[GGA-PBEsol] Ba2MnVO6 in P4/mmm: formation energy = -2.6 eV/atom
[DFT-LDA] ScGaO3 in P63/mmc: formation energy = -3.0 eV/atom